Computed values

According to ωB97M-V/SMD//B3LYP-D4, the aqueous cleavage of the Y-O bond of Y(OH)2(H2O)-OSi(OH)3 (a cluster model of a silicate of Y) by H3PO4 (3 further explicit waters, etchant at 1 mol/L, an alternative to the lowest path found, a path on which the metal first binds the new group) (remark: this method missed its lab check; the metal has fewer neighbors than in many solids, so may react far more easily than its film; the metal may hold too few waters; ωB97M-V's barriers on metals are below measured ones; forms with a further bridge, which can be much lower, were left out) has a ΔG‡ at 25 °C (maximum rise in G from the reactants or any prior minimum) of 60.0 kJ/mol.
According to HSE06 on r2SCAN geometries, an O atom (bonded to 1 In, 1 Ga and 1 Zn; 2.50 Å from the defect) at interstitial H (charge -1; as a hydroxyl; nearest metals Ga at 2.4 Å, In at 2.6 Å, Ga at 2.7 Å, Ga at 2.9 Å and Zn at 3.1 Å) in non-crystalline InGaZnO4 formed by cooling at 3 kelvin per picosecond (remark: such values missed their lab check; a learned potential made the glass; metals trap two of the electrons, and in HSE06 such forms are almost never as stable as charge +1) has a ¹⁷O quadrupole coupling constant (C_Q) of -5.25 MHz.
According to CCSD(T)//ωB97X-D3(BJ), the gas-phase dissociative ionization e⁻ + AlCl(NMe3) → AlCl⁺ + NMe3 + 2 e⁻ (remark: not checked against measurements) has a thermochemical threshold Eth(0 K) of 9.90 eV.
At the PBEsol (partly with r2SCAN force constants) + T-matrix and Boltzmann transport level, Al_i in cubic diamond (carbon) (q = +2, 1 unpaired spin, without phonon-carrier scattering) (remark: the same calculation in r2SCAN missed its lab check on dopants that give free carriers; leaves out scattering by the defect's spin or reorientation; from a small supercell, whose images affect the defect strongly) shows a defect concentration for a 10% reduction in lattice thermal conductivity at 300 K of 1.3e+18 cm⁻³ and a defect concentration for a 50% reduction in lattice thermal conductivity at 300 K of 1.7e+19 cm⁻³.